DFT results

compound  space group  case  method  result
orthorhombic WTa  Cmmm  -  GGA-PBE  density of states within about 0.2 eV of the Fermi level 0.759 states/eV per atom; mean Fermi velocity 6.318 10⁵ m/s
tetragonal NiCoHfSi2  I-4m2  -  GGA-PBE  density of states within about 0.2 eV of the Fermi level 0.596 states/eV per atom; spin polarisation near the Fermi level 2.12 %; largest spin moment on one atom 0.503 μB
hexagonal iron monosilicide (FeSi)  P6_3/mmc  (10-10) slab, 4.8-Å-thick slab  GGA-PBEsol  density of states within about 0.2 eV of the Fermi level 1.005 states/eV per atom; spin polarisation near the Fermi level -24.92 %; largest spin moment on one atom 0.640 μB
monoclinic NbZrHfS6  Cm  -  GGA-PBE  density of states within about 0.2 eV of the Fermi level 0.334 states/eV per atom
metallic rhodium (Rh)  -  thin film exposing the (111) face, thickness: approx. 9 Å  GGA-PBE  density of states within about 0.2 eV of the Fermi level 1.643 states/eV per atom
tetragonal Cu2SrSb2(100) slab  P4/nmm  6.8-Å-thick slab  r²SCAN  density of states within about 0.2 eV of the Fermi level 0.362 states/eV per atom
TaNbCN  R3m  (11-20) surface, 4.7 Å film  GGA-PBEsol  density of states within about 0.2 eV of the Fermi level 0.609 states/eV per atom
orthorhombic WGeSi(010) slab  Cmcm  16.1-Å-thick slab  GGA-PBE  density of states within about 0.2 eV of the Fermi level 0.483 states/eV per atom